With r2SCAN+rVV10, we obtain for ZnTaWN3 [#156] a heat of formation of -0.7 eV/atom.

Calculations on CdIn3AsSe4 [R3m] with r2SCAN+rVV10 yield a heat of formation of -0.6 eV/atom.

With r2SCAN+rVV10, we obtain for Sr2YO3 [#71] a heat of formation of -3.0 eV/atom.

With r2SCAN meta-GGA, we obtain for Ru4Ge3Si [R3] (no spin) a heat of formation of -0.4 eV/atom.

With r2SCAN meta-GGA, we obtain for SnSO4 [Pnma] a heat of formation of -1.5 eV/atom. In the lab, SnSO4 (Pnma) shows a formation enthalpy of -887 kJ/mol.

With HSE06 hybrid DFT, we obtain for Ir2B [#136] a heat of formation of 0.1 eV/atom.

With SCAN, we obtain for BaIr3Al4 [#123] a heat of formation of -0.8 eV/atom.

With r2SCAN+rVV10, we obtain for CoRhIrS4 [#74] a heat of formation of -0.6 eV/atom.